* BaO (P63/mmc): r2SCAN meta-GGA barium 5p occupation number per atom 5.9, DOS-weighted average of E − E_VBM over occupied Ba 5p states -10.94 eV, oxygen 2p occupation number per atom 5.5, DOS-weighted average of E − E_VBM over occupied O 2p states -0.80 eV
* Cs₂PdC₂O₆ (C2/m): r2SCAN meta-GGA cesium 5p occupation number per atom 6.0, DOS-weighted average of E − E_VBM over occupied Cs 5p states -7.15 eV, palladium 4d occupation number per atom 8.6, DOS-weighted average of E − E_VBM over occupied Pd 4d states -1.71 eV, carbon 2p occupation number per atom 1.4, DOS-weighted average of E − E_VBM over occupied C 2p states -6.74 eV
* BaFe₂P₄O₁₄ (P1̄): r2SCAN+U barium 5p occupation number per atom 6.0, DOS-weighted average of E − E_VBM over occupied Ba 5p states -10.42 eV, iron 3d occupation number per atom 5.6, DOS-weighted average of E − E_VBM over occupied Fe 3d states -5.60 eV, phosphorus 3p occupation number per atom 1.1, DOS-weighted average of E − E_VBM over occupied P 3p states -5.23 eV
* PaBr5 (P21/c): r2SCAN+rVV10 protactinium 6d occupation number per atom 2.6, protactinium 5f occupation number per atom 1.6, DOS-weighted average of E − E_VBM over occupied Pa 5f states -0.98 eV, bromine 4p occupation number per atom 5.1, DOS-weighted average of E − E_VBM over occupied Br 4p states -1.33 eV
* CsCaIrCl6 (P312): r2SCAN+rVV10 cesium 5p occupation number per atom 6.0, DOS-weighted average of E − E_VBM over occupied Cs 5p states -7.44 eV, iridium 5d occupation number per atom 7.4, DOS-weighted average of E − E_VBM over occupied Ir 5d states -2.02 eV, chlorine 3p occupation number per atom 5.5, DOS-weighted average of E − E_VBM over occupied Cl 3p states -2.90 eV
* In₁₁Rb₈ (R3̄c): r2SCAN meta-GGA rubidium 4p occupation number per atom 6.0, band center ε_4p − EF of occupied Rb states -13.24 eV, indium 5s occupation number per atom 1.3, band center ε_5s − EF of occupied In states -5.07 eV, indium 5p occupation number per atom 2.1, band center ε_5p − EF of occupied In states -2.43 eV
* AlZn₂AuBa (Imm2): r2SCAN meta-GGA barium 5p occupation number per atom 6.0, band center ε_5p − EF of occupied Ba states -13.52 eV, gold 5d occupation number per atom 9.7, band center ε_5d − EF of occupied Au states -4.95 eV, zinc 3d occupation number per atom 10, band center ε_3d − EF of occupied Zn states -7.42 eV
* Ti5MnSb2 (I4/mcm): r2SCAN meta-GGA antimony 5p occupation number per atom 3.8, band center ε_5p − EF of occupied Sb states -3.86 eV
* ordered NaW₀.₅Mo₀.₅O₃ (P2₁/c): r2SCAN+U tungsten 5d occupation number per atom 3.1, DOS-weighted average of E − E_VBM over occupied W 5d states -5.77 eV, molybdenum 4d occupation number per atom 3.7, DOS-weighted average of E − E_VBM over occupied Mo 4d states -4.14 eV, oxygen 2p occupation number per atom 5.0, DOS-weighted average of E − E_VBM over occupied O 2p states -4.02 eV
* RhRu₂NpB₂ (Cmmm): r2SCAN meta-GGA rhodium 4d occupation number per atom 8.1, band center ε_4d − EF of occupied Rh states -3.19 eV, boron 2p occupation number per atom 2.3, band center ε_2p − EF of occupied B states -4.08 eV
* KAl2(PO4)2F·4H2O (Pba2): r2SCAN+rVV10 phosphorus 3p occupation number per atom 1.1, DOS-weighted average of E − E_VBM over occupied P 3p states -4.78 eV, oxygen 2p occupation number per atom 5.1, DOS-weighted average of E − E_VBM over occupied O 2p states -3.10 eV, fluorine 2p occupation number per atom 5.7, DOS-weighted average of E − E_VBM over occupied F 2p states -4.21 eV
* cubic BaBiO3 (Fm-3m): r2SCAN meta-GGA barium 5p occupation number per atom 5.9, band center ε_5p − EF of occupied Ba states -12.83 eV, bismuth 6s occupation number per atom 1.3, band center ε_6s − EF of occupied Bi states -9.02 eV, bismuth 6p occupation number per atom 1.2, band center ε_6p − EF of occupied Bi states -5.21 eV
* Co₆FeTi₅ (Immm): r2SCAN meta-GGA titanium 3d occupation number per atom 3.0, band center ε_3d − EF of occupied Ti states -2.44 eV, iron 3d occupation number per atom 6.5, band center ε_3d − EF of occupied Fe states -3.75 eV, cobalt 3d occupation number per atom 7.8, band center ε_3d − EF of occupied Co states -2.73 eV
* Zn₅Au₃Ti (P6₃/mcm): r2SCAN meta-GGA titanium 3d occupation number per atom 3.1, band center ε_3d − EF of occupied Ti states -1.62 eV, gold 5d occupation number per atom 9.7, band center ε_5d − EF of occupied Au states -5.30 eV, zinc 3d occupation number per atom 10, band center ε_3d − EF of occupied Zn states -7.81 eV
* Al₂Mg₉Ba (I4₁/amd): r2SCAN meta-GGA barium 5p occupation number per atom 6.0, band center ε_5p − EF of occupied Ba states -14.14 eV, aluminum 3p occupation number per atom 3.8, band center ε_3p − EF of occupied Al states -2.46 eV
* Bi₂AgF₈ (C2/m): r2SCAN meta-GGA fluorine 2p occupation number per atom 5.6, DOS-weighted average of E − E_VBM over occupied F 2p states -2.68 eV